First-principles data

compound; symmetry; case; functional; remark; result
As2 Ba1 Zr1; P6₃/mmc, hexagonal; -1% (101̄0) biaxial strain; r2SCAN meta-GGA; -; "density of states within about 0.2 eV of the Fermi energy 0.151 states/eV per atom; strain energy per atom 2.257 meV atom⁻¹; ⟨σ_∥⟩ (tension positive) -1.306 GPa"
Co4 Nb1 Ti5; P4/mmm, tetragonal; -; PBEsol+SOC; doubtful; total magnetic moment per atom 0.00 μB per atom
Y2AuAg3; P4mm; -; vdW-DF-cx; -; density of states within about 0.2 eV of the Fermi energy 0.392 states/eV per atom
TaTiNb4Ge4; P4/m; +2.25% biaxial strain in the (110) plane; MGGAC; -; density of states within about 0.2 eV of the Fermi energy 0.505 states/eV per atom
Al1 H5 Li2; P4/mmm, tetragonal; -; mBEEF; -; hole eff. mass (directional harmonic avg.) 0.842 m_0
PbGe4SiN8; I-4; +1.6% uniaxial strain along [001], other dimensions held; r2SCAN meta-GGA; -; "strain energy per atom 2.219 meV atom⁻¹; uniaxial stress (+ tensile, − compressive) 4.186 GPa"
Ge10 H16 O5; P1, triclinic; 2 GPa; HSE06+D3; -; atomic volume 12.9 Å³/atom
ScPt5In2; I4/mmm; -0.75% biaxial strain in the (001) plane; r2SCAN meta-GGA; -; "density of states within about 0.2 eV of the Fermi energy 0.281 states/eV per atom; strain energy per atom 1.261 meV atom⁻¹; ⟨σ_∥⟩ (tension positive) -1.577 GPa"